Within r²SCAN+rVV10, Ca2Pd3Bi4 in I4/mmm is found to have an average volume per atom of 25.0 Å3/atom.